DFT results

Compound; Case; Method; Remark; Result
CH3OH* → CH3* + OH* on the Ru(0001) surface with 1.3 (Cp) nm⁻² preadsorbed; 1.59 nm² of surface per periodic cell; RPBE//rev-vdW-DF2; "a structure isn't fully relaxed; a lower path, on which other bonds change too, may exist"; "activation barrier from the adsorbed reactant 1.49 eV; reverse activation barrier from the separately adsorbed products 2.10 eV; energy of the transition state relative to the gas-phase reactant 1.52 eV"
fluorinated anatase TiO2(101), with 5.2 terminal F and 5.2 bridging F per nm², after adsorbing 5.2 HF per nm²; simulation cell with a 1.16 nm² cross-section parallel to the surface; r2SCAN+rVV10; a rebuilt layer, which a real surface needn't reach; "mean Bader charge before the modification (surface O bonded to 1 H of the added atoms) -1.18 e; mean Bader charge after the modification (surface O bonded to 1 H of the added atoms) -1.24 e; mean length of the intact back bonds to Ti before the modification (surface O bonded to 1 H of the added atoms) 1.987 Å; mean length of the intact back bonds to Ti after the modification (surface O bonded to 1 H of the added atoms) 1.992 Å"
cubic diamond (C); S–O complex (S(C)–O(C)), charge +1, Cs symmetry, atom: the defect's S, with 3 C as neighbours; DFT (r2SCAN); -; "on-site force constant (stiffest axis, with all other atoms held) 48.1 eV/Å²; on-site force constant (middle axis, with all other atoms held) 45.9 eV/Å²; on-site force constant (softest axis, with all other atoms held) 31.2 eV/Å²"
amorphous In-Ga-Zn oxide (In:Ga:Zn = 2:3:1); O atom (bonded to 1 In, 2 Ga and 1 Zn at 1.91 to 2.22 Å), defect-free, quenched sample 7; r2SCAN with semicore states; "such values missed their lab check; a learned potential made the glass; the sign means little, as η is near 1"; quadrupole coupling C_Q of ¹⁷O 2.74 MHz
a-In-Ga-O (cation ratio In:Ga = 1:1); "H atom (of a hydroxyl; nearest O at 1.110 and 1.260 Å; its O has Ga at 1.83 Å (which has 4 O), In at 2.16 Å (6 O), In at 2.26 Å (7 O)) at interstitial H (charge +1; as a hydroxyl; nearest metals Ga at 2.4 Å, Ga at 2.5 Å, In at 2.6 Å, In at 2.6 Å and In at 2.7 Å)"; HSE06 on r2SCAN geometries; "such values missed their lab check, which had only other elements; a learned potential made the glass"; "quadrupole coupling C_Q of ²H 0.053 MHz; field-gradient asymmetry η 0.22"
first transition state in the aqueous cleavage of the Si-N bond of SiH(OH)2-NHSiH3 (a cluster model of silicon nitride) by two HF; "3 further explicit waters, etchant at 1 mol/L, its parts already together, associative path; at this point: Si-F forms"; ωB97M-V/SMD//B3LYP-D4; -; "Si-N Wiberg bond order (bond to the leaving group) 0.54; intrinsic atomic orbital charge on the central Si 1.62 e; intrinsic atomic orbital charge on the leaving N -0.96 e; Si-F Wiberg bond order (forming bond) 0.12"
ZB InP; K replacing In, q = -2, K relaxed off-site, no electron–phonon scattering, defect density 1e20 cm⁻³; PBEsol (partly with r2SCAN force constants) + T-matrix and Boltzmann transport; "the same calculation in r2SCAN missed its lab check on dopants that give free carriers; the defect's scattering is probably a little low"; "lattice thermal conductivity at 200 K 17.5 W/(m K); lattice thermal conductivity at 400 K 10.5 W/(m K); lattice thermal conductivity at 600 K 7.59 W/(m K)"
the gas-phase ion-pair formation e⁻ + Co(CO)2(NO)(SMe2) → Co(CO)2(NO)⁻ + Me2S⁺ + e⁻; -; PBE0-D3(BJ)//ωB97X-D3(BJ); not checked against measurements; thermochemical threshold energy at 0 K 7.84 eV